Simulation summary

Crystal, Theory, Remark, Single-path hopping rate in the most favourable direction at 25 °C [s⁻¹], Single-path hopping rate in the most favourable direction at 100 °C [s⁻¹], Single-path hopping rate in the most favourable direction at 250 °C [s⁻¹], Single-path hopping rate in the most favourable direction at 400 °C [s⁻¹]
single Cu adatom on a pseudomorphic two-layer Ni film on Cu(100), transition-state theory on PBEsol, not checked against measurements; the added element's arrangement is assumed, 43, 6700, 2.1e+06, 5.2e+07